At the r2SCAN+rVV10 with HSE06 band edges level, HfSe2/HfS2 bilayer shows an electron barrier from the lower sheet into the upper of 0.122 eV.
According to hybrid DFT (HSE06), WMo3Se8 in P-6m2, #187 has a calculated band gap of 1.33 eV.
According to DFT (r2SCAN), SrNi9P5 in P6_3/mmc, #194 has a work of adhesion to Cu(111) by r2SCAN of 2.22 J/m².
At the r2SCAN+rVV10 with HSE06 band edges level, Fm-3m Au(111) on Cc Cu2SnS3(010) (remark: this method failed a lab check: a barrier's change between two metals on one substrate) shows an electron barrier of 0.00473 eV and a hole barrier of 0.598 eV.
At the r2SCAN+rVV10 with HSE06 band edges level, CoAl2O4(110) on AlGaAs2(112) [zincblende (110)] shows a valence offset (film less substrate) of -2.08 eV and a conduction offset (film less substrate) of 1.25 eV.
According to r2SCAN+rVV10 with HSE06 band edges, Ag(110) on ZnGeAs2(110) (remark: this method failed a lab check: a barrier's change between two metals on one substrate) has an electron barrier of 0.746 eV and a hole barrier of 0.276 eV.
At the r2SCAN+rVV10 level, the tetragonal YSi2(001)/Ru(10-10) interface shows a work of separation of 4.68 J/m², a shortest distance across of 2.27 Å and a contact potential of -0.319 eV.
According to r2SCAN+rVV10, P4/mmm BaNb4O6(001) on I-42d CuGaTe2(110) has a shortest distance across of 3.36 Å and an interface dipole of -3.34 eV.
According to r2SCAN+rVV10, the Nb3Ge(111)/cubic ZrO2(111) interface (remark: this method failed a lab check: work of separation) has a work of separation of 1.93 J/m².
At the r2SCAN+rVV10 level, Im-3m W(110) on Pna21 MgGeN2(010) shows a shortest distance across of 1.88 Å and an interface dipole of 1.23 eV.
At the r2SCAN+rVV10 level, the RuSi(100)/Ca4As2O(001) interface shows a work of separation of 2.32 J/m², a shortest distance across of 2.48 Å and an interface dipole of 1.41 eV.
In experiments on SiS2 (Ibam), the cohesive energy is 4.21 eV per atom (heats of formation). In experiments on SiS2 (orthorhombic, Ibam), the density is 2.02 g/cm³. According to DFT (r2SCAN), tetragonal SiS2 in I-42d, #122 has a density of 2.28 g/cm³, an energy above competing phases of 22 meV/atom and a cohesive energy of 4.26 eV/atom.